Calculated properties

Formula	Symmetry	System	lab value	Theory	Result
orthorhombic Re<sub>3</sub>B	Cmcm	at 3 GPa	-	GGA-PBE	longest distance from Re to its first shell of neighbours 2.242 Å; change in volume -0.802 %
cubic MgAgZnSi	F-43m	-	-	SevenNet-l3i5 (machine-learned potential)	formation energy 0.1 eV per atom
monoclinic InGaO<sub>3</sub>	Cm	-	InGaO3 (β-Ga2O3 type, C2/m): band gap = 3.3 eV (approximate)	HSE06@PBE	calculated band gap 2.5 eV
CuGaSiO4	Cc	-0.5% biaxial strain in the (001) plane	-	GGA-PBE	mean electron effective mass 1.42 electron masses